DFT results

| Crystal | Theory | Result |
|---|---|---|
| negatively charged NV center in cubic SiC with Ge at three cap sites and strain components of −2%, −2% and 0% | VASP (PBE, k-mesh) | zero-phonon line 0.9839 eV; radiative lifetime 104 ns; Stark dipole along z 1.85 D |
| diamond NV⁻ colour centre | Our DFT code (r2SCAN) | zero-phonon line 2.009 eV; Huang-Rhys factor S 2.58; radiative lifetime 22.9 ns; Stark dipole along z 2.55 D |
| neutral OV center in 3C-SiC under (+1, +1, −1)% strain | ΔSCF r2SCAN | zero-phonon line 1.059 eV |
| strained hBN:C [ε = (+1, 0)%, C_B at (0,0), (1,0), (1,1), (2,1) and C_N at (-1,0), (0,-1), (0,0), (1,1)] | Our DFT code (PBE) | zero-phonon line 1.442 eV; Huang-Rhys factor S 1.56; Stark dipole 13.9 D; triplet above the ground state 1.05 eV |